1. an O vacancy with added F near the interface of amorphous SiO2 on amorphous InGaZnO4 (model 2), 1.7 Å into the amorphous SiO2 from interface 1: TASK (remark: one site in one model; shallow levels aren't counted; a nearby site is lower; a lower state of another sort isn't counted; includes a wider rearrangement of the stack) equilibrium charge state for EF = E_VBM of a-InGaZnO₄ 1 e, stable charge state at the CBM of amorphous InGaZnO₄ -1 e
2. an O vacancy with added S near the interface of amorphous Al2O3 on amorphous InGaZnO4, 2.0 Å into the amorphous Al2O3 from interface 1: HISS (remark: one site in one model; shallow levels aren't counted) equilibrium charge state for EF = E_VBM of a-InGaZnO₄ 2 e, stable charge state at the CBM of amorphous InGaZnO₄ 0.00 e